Crystal	Space group	System	Functional	Cell volume per atom [Å^3/atom]
ordered Cd0.2Hg0.8Se	I-4	-3% biaxial strain in the (001) plane	GGA-PBEsol	28